First-principles data

Within LAK, Rb2SiAsP [Ima2] (on the lattice of K2SiAsP) is found to have a hole effective mass m<sub>h</sub>* harmonically averaged over directions of 0.774 mₑ.
MnPd<sub>2</sub>Al<sub>4</sub> [R-3m, rhombohedral] was studied in HSE, where its mean density of states in a window of roughly ±0.2 eV centred on E<sub>F</sub> equals 0.209 states/eV per atom, its spin polarization P close to the Fermi level equals 27.70 % and its max. atomic spin moment m<sub>s</sub> equals 3.921 Bohr magnetons.
Within SevenNet-0 (machine-learned potential), Cu<sub>2</sub>Nb<sub>2</sub>SeS<sub>5</sub> [Cm, monoclinic] is found to have a lowest ω<sub>opt</sub>(Γ) (< 0 if imaginary) of 70.72 cm-1.
Within mBEEF, Pb<sub>2</sub>CoSbO<sub>6</sub> [Fm-3m, cubic] (remark: doubtful: the cells may be in different spin or electronic states, so their differences needn't come from the stated change) is found to have a net magnetic moment μ of 0.4 Bohr magnetons per atom.
Within HSE, Y3CuSe6 [P-1] (+3% uniaxial strain along [001], other dimensions held) (remark: doubtful) is found to have a calculated band gap of 0.2 eV.
Within HSE, MnP-type PdSi [Pnma] is found to have a ΔE<sub>f</sub> of -0.6 eV per atom. In experiments on PdSi (Pnma), the formation enthalpy is -57.8 kJ/mol.
Within PBEsol+DMFT, Ti<sub>3</sub>InO [Cmcm, orthorhombic] (at 9 GPa) is found to have a largest screened d-shell local moment in the paramagnetic phase of 0.212 Bohr magnetons, a largest instantaneous d-electron local moment of 1.641 Bohr magnetons and a quasiparticle mass enhancement of 1.276.
SbSeBr [P6<sub>3</sub>mc, hexagonal] (on the lattice of SbSeCl) was studied in GW (G0W0 from PBE), where its calculated minimum vertical band gap equals 1.216 eV.
Within MACE-MPA-0 (machine-learned potential), Pd<sub>2</sub>NiSi<sub>4</sub> [C2/m, monoclinic] is found to have a volume per atom of 15 Å3/atom.
LaCuCdAs2 [P3m1] was studied in PET-OMAD-S (machine-learned potential) (remark: without LO-TO splitting), where its highest Γ-point phonon frequency equals 193 cm-1.
Be<sub>2</sub>Ge [Fm-3m, cubic] was studied in rMS-RPBEl, where its volume per atom equals 13 Å3/atom.
Within GGA-PBEsol, Zr<sub>4</sub>GaSiC<sub>2</sub> [P-6m2, hexagonal] (+2.4% biaxial strain in the (10-10) plane) is found to have a mean density of states in a window of roughly ±0.2 eV centred on E<sub>F</sub> of 0.360 states/eV per atom, an energy relative to the unstrained structure of 16.46 meV per atom and a ⟨σ<sub>∥</sub>⟩ (tension positive) of 6.635 GPa.